An O atom (bonded to 2 In and 2 Zn at 2.02 to 2.22 Å) in amorphous indium zinc oxide with an atomic In:Zn ratio of 2:1 (defect-free, quenched sample 7) was studied in r²SCAN (remark: such values missed their lab check; a learned potential made the glass), where its C_Q(¹⁷O) equals 2.47 MHz and its asymmetry parameter of the nuclear quadrupole interaction equals 0.25.

An O atom (bonded to 3 Ga; 3.14 Å from the defect) at an O vacancy (charge 0; the missing O was bonded to 2 Ga and 2 Zn; nearest metals Ga at 1.6 Å, Ga at 1.8 Å, Zn at 2.5 Å, Zn at 2.6 Å and Zn at 2.8 Å) in amorphous gallium zinc oxide with an atomic Ga:Zn ratio of 2:1 was studied in LAK on r²SCAN geometries (remark: such values missed their lab check; a learned potential made the glass), where its C_Q(¹⁷O) equals 4.71 MHz.

An O atom (bonded to 3 In at 2.03 to 2.24 Å) in a-InGaZnO (In:Ga:Zn = 5:1:6) (defect-free, quenched sample 6) was studied in HSE06 on r²SCAN geometries (remark: such values missed their lab check; a learned potential made the glass), where its C_Q(¹⁷O) equals 4.83 MHz.

Within LAK on r²SCAN geometries, an O atom (bonded to 2 In and 1 Ga; 3.31 Å from the defect) at an O vacancy holding one H (charge -1; as H on metal; the missing O was bonded to 2 In and 1 Ga; nearest metals Ga at 1.7 Å, In at 1.8 Å, In at 2.2 Å, Ga at 3.1 Å and Ga at 3.4 Å) in a-InGaZnO (In:Ga:Zn = 3:2:1) (remark: such values missed their lab check; a learned potential made the glass; it may ionize in a larger cell; metals trap two of the electrons, and in HSE06 such forms are almost never as stable as charge +1) is found to have a C_Q(¹⁷O) of 5.22 MHz.

An O atom (of a hydroxyl; neighbours Ga at 1.91 Å (which has 5 O), Zn at 2.15 Å (4 O); H at 0.977 Å; 0.98 Å from the defect) at interstitial H (charge -1; as a hydroxyl; nearest metals Ga at 2.4 Å, In at 2.5 Å, Ga at 2.7 Å, Zn at 2.7 Å and In at 2.7 Å) in a-InGaZnO (In:Ga:Zn = 2:1:1) was studied in HSE06 on r²SCAN geometries (remark: such values missed their lab check; a learned potential made the glass; metals trap two of the electrons, and in HSE06 such forms are almost never as stable as charge +1; includes a lasting rearrangement of the glass), where its C_Q(¹⁷O) equals -5.40 MHz and its asymmetry parameter of the nuclear quadrupole interaction equals 0.71.

Within LAK on r²SCAN geometries, an O atom (bonded to 2 In and 1 Ga; 3.74 Å from the defect) at an O vacancy (charge +2; the missing O was bonded to 3 In and 1 Zn; nearest metals Zn at 2.0 Å, In at 2.2 Å, In at 2.6 Å, Zn at 2.8 Å and In at 3.2 Å) in amorphous In-Ga-Zn oxide (In:Ga:Zn = 2:1:2) (remark: such values missed their lab check; a learned potential made the glass) is found to have a C_Q(¹⁷O) of 3.83 MHz.

Within r²SCAN, an O atom (bonded to 1 In and 2 Ga; 2.35 Å from the defect) at an O vacancy holding two H (charge 0; as two H on metals; the missing O was bonded to 1 In and 2 Ga; nearest metals Ga at 2.0 Å, Ga at 2.2 Å, In at 2.3 Å, Ga at 2.8 Å and Ga at 3.5 Å) in amorphous indium gallium oxide with an atomic In:Ga ratio of 1:2 (remark: such values missed their lab check; a learned potential made the glass; the sign means little, as η is near 1) is found to have a C_Q(¹⁷O) of 4.89 MHz and an asymmetry parameter of the nuclear quadrupole interaction of 0.91.

Within r²SCAN, an O atom (bonded to 4 In at 2.18 to 2.26 Å) in a-InGaZnO (In:Ga:Zn = 10:1:1) (defect-free, quenched sample 5) (remark: such values missed their lab check; a learned potential made the glass) is found to have a C_Q(¹⁷O) of 2.95 MHz and an asymmetry parameter of the nuclear quadrupole interaction of 0.33.

Within r²SCAN, an O atom (bonded to 1 In and 2 Zn at 1.94 to 2.14 Å) in amorphous indium zinc oxide with an atomic In:Zn ratio of 1:5 (defect-free, quenched sample 5) (remark: such values missed their lab check; a learned potential made the glass) is found to have a C_Q(¹⁷O) of 3.92 MHz and an asymmetry parameter of the nuclear quadrupole interaction of 0.30.

An O atom (bonded to 3 Ga at 1.80 to 1.89 Å) in Ga₂O₃ in the amorphous state (defect-free, quenched sample 8) was studied in HSE06 on r²SCAN geometries (remark: such values missed their lab check; a learned potential made the glass), where its C_Q(¹⁷O) equals 4.64 MHz.

Within LAK on r²SCAN geometries, an O atom (bonded to 3 In; 2.86 Å from the defect) at interstitial H (charge -1; as H on metal; nearest metals Ga at 1.8 Å, In at 1.9 Å, Zn at 3.0 Å, In at 3.4 Å and In at 3.4 Å) in a-InGaZnO (In:Ga:Zn = 3:1:1) (remark: such values missed their lab check; a learned potential made the glass; usually not the lowest form at this charge) is found to have a C_Q(¹⁷O) of 4.54 MHz.

An O atom (bonded to 4 In; 3.43 Å from the defect) at an O vacancy holding two H (charge 0; as two H on metals; the missing O was bonded to 2 In and 2 Zn; nearest metals Zn at 1.9 Å, In at 2.4 Å, Zn at 2.6 Å, In at 2.8 Å and Zn at 3.0 Å) in amorphous indium zinc oxide with an atomic In:Zn ratio of 1:2 was studied in r²SCAN (remark: such values missed their lab check; a learned potential made the glass), where its C_Q(¹⁷O) equals 2.12 MHz and its asymmetry parameter of the nuclear quadrupole interaction equals 0.54.